DFT-PBEsol run on BaMgAg (P4/nmm) finished: second-order elastic constant C44 = 10.92 GPa, ħω_p (directional average) = 3.983 eV, ab-plane unscreened plasma frequency = 4.551 eV, c-axis unscreened plasma energy = 2.482 eV, bulk resistivity × MFP, directional mean = 16.06 10⁻¹⁶ Ω m², in-plane ρλ product = 12.67 10⁻¹⁶ Ω m²
WC run on rock-salt ScN (Fm-3m), +4.5% uniaxial strain along [111] finished: density of states within about 0.2 eV of the Fermi energy = 0.030 states/eV per atom, strain-induced change in total energy = 28.10 meV atom⁻¹, longitudinal stress in uniaxial tension (+) or compression (−) = 18.18 GPa
PET-OMAD-S (machine-learned potential) run on Mg2SeTe (R-3m) finished: V/N = 22.9 Å^3/atom
DFT-PBEsol run on MgZnSSe (Pmm2) finished: V/N = 22.4 Å^3/atom